Computed values

When LaNi3Pt2 in P6/mmm is calculated with r²SCAN, the absorptive part ε2 of the interband dielectric function averaged from 800 to 2500 nm is 42.